{"compound": "AgSe", "space_group": "No. 15", "method": "LDA", "enthalpy of formation [eV per atom]": 0.0}
{"compound": "Zr2HfO6", "space_group": "P-3m1", "method": "PBE", "enthalpy of formation [eV per atom]": -3.4}